Simulation summary

r2SCAN + Boltzmann transport gives C11b moly disilicide (remark: this method missed its lab check) a phonon-limited resistivity at 373 K (along a) of 24.7 μΩ cm, a phonon-limited resistivity at 373 K (along c) of 16.4 μΩ cm and a phonon-limited resistivity at 373 K (averaged over directions) of 21.2 μΩ cm.
r2SCAN + Boltzmann transport gives Ga2InAu2 [P63/mmc, #194] (remark: this method missed its lab check) a phonon-limited resistivity at 373 K (along a) of 12.1 μΩ cm, a phonon-limited resistivity at 373 K (along c) of 27.6 μΩ cm and a phonon-limited resistivity at 373 K (averaged over directions) of 14.9 μΩ cm.